Simulation summary

Tl$_{2}$HgSe$_{2}$ (P2$_{1}$/c), neutral Se vacancy, supercell size: 30 atoms, reference: pure elements
functional: r²SCAN+D4+SOC
remark: doubtful: it includes the strain energy of another functional's geometry
formation energy: 1.25 eV

ScCoP (P31m), neutral Co vacancy, supercell size: 27 atoms, reference: pure elements
functional: rMS-RPBEl
remark: doubtful: it includes the strain energy of another functional's geometry
formation energy: 0.97 eV

CdHg$_{4}$Se$_{3}$Te$_{2}$ (Cm), neutral Te vacancy (next to 2 Cd and 2 Hg), supercell size: 30 atoms, reference: pure elements
functional: DFT-PBEsol
formation energy: 1.60 eV

RbCaH$_{6}$N$_{3}$ (C2/c), neutral N vacancy (4-fold site), supercell size: 44 atoms, reference: pure elements
functional: DFT-PBEsol
formation energy: 2.52 eV

AuAgIn$_{4}$ (P4/mmm), neutral Au-on-In antisite defect, supercell size: 24 atoms, reference: pure elements
functional: DFT-PBEsol
remark: doubtful
formation energy: 0.38 eV

RuWO$_{5}$ (Pmma), neutral Ru-on-W antisite defect, supercell size: 28 atoms, reference: pure elements
functional: DFT (r2SCAN)
remark: doubtful
formation energy: 5.72 eV

Ba2SiS4 (P21/m), neutral Si vacancy, 28-atom cell, from the pure elements
functional: PET-OMat-S (machine-learned potential)
formation energy: 4.36 eV

InGa$_{2}$AlP$_{4}$ (I-4), neutral Ga-on-In antisite defect, supercell size: 40 atoms, reference: pure elements
functional: SevenNet-0 (machine-learned potential)
formation energy: -0.40 eV

CsRhSe$_{2}$ (P-3m1), neutral Cs vacancy, supercell size: 36 atoms, reference: pure elements
functional: vdW-DF-cx
remark: doubtful: it includes the strain energy of another functional's geometry
formation energy: 1.79 eV

In$_{4}$Al$_{4}$PAs$_{7}$ (R3m), neutral In vacancy (site 4 of 4), supercell size: 48 atoms, reference: pure elements
functional: DFT (LDA)
remark: doubtful: it includes the strain energy of another functional's geometry
formation energy: 3.23 eV

NaRa$_{2}$O$_{6}$At (Fm-3m), neutral Cu interstitial defect, supercell size: 30 atoms, reference: pure elements
functional: DFT (r2SCAN)
formation energy: 2.82 eV

CaIn$_{2}$PbCl$_{6}$ (R3), neutral In interstitial, supercell size: 30 atoms, reference: pure elements
functional: DFT (LDA)
remark: doubtful: it includes the strain energy of another functional's geometry
formation energy: 1.09 eV